Computed values

When BHCl* dissociation to BH* + Cl* at the (110) surface of molybdenum is calculated with harmonic transition-state theory on RPBE//rev-vdW-DF2, the log10(k_f/s⁻¹) at 200 °C is 7.9, the log10(k_f/s⁻¹) at 300 °C is 8.7, the log10(k_f/s⁻¹) at 400 °C is 9.3 and the log₁₀(k_−1/s⁻¹), reverse step, per site with θ = 1 for each reacting adsorbate, T = 300 °C is 3.5.

We ran harmonic transition-state theory on optB88-vdW//rev-vdW-DF2 on Al(CH3)3_ads → Al(CH3)2_ads + CH3_ads on the Rh(111) slab (areal density of preadsorbed CH3 = 7.0 nm⁻²) (simulation cell of 1.01 nm² in the surface plane) (remark: the same calculation in rev-vdW-DF2 missed its lab check on clean surfaces' barriers; the saddle has no imaginary mode on a rigid slab; the saddle is mainly another motion than the bond's breaking; may be too fast, as any rise to the separated fragments isn't counted) and found that its log10(k_f/s⁻¹) at 200 °C is 0.7, its log10(k_f/s⁻¹) at 300 °C is 2.2, its log10(k_f/s⁻¹) at 400 °C is 3.3 and its log10 of the reactive sticking probability at 300 °C, assuming no blocking by the layer is -8.0.